Calculated properties

With HSE06 on r2SCAN geometries, we obtain for a Zn atom (bonded to 4 O at 1.84 to 2.24 Å) in amorphous ternary oxide containing gallium and zinc in a mole ratio of 1 to 2 (quenched sample no. 7, free of defects) (remark: such values missed their lab check; a learned potential made the glass) a nuclear quadrupole coupling constant C_Q of ⁶⁷Zn of 43.5 MHz.
With LAK on r2SCAN geometries, we obtain for a Zn atom (bonded to 4 O; 1.80 Å from the defect) at an O vacancy (charge +2; the missing O was bonded to 1 Ga and 3 Zn; nearest metals Zn at 1.8 Å, Zn at 2.1 Å, Zn at 2.3 Å, Ga at 2.5 Å and Zn at 3.2 Å) in amorphous ternary oxide containing gallium and zinc in a mole ratio of 1 to 5 (remark: such values missed their lab check; a learned potential made the glass) a nuclear quadrupole coupling constant C_Q of ⁶⁷Zn of 19.2 MHz.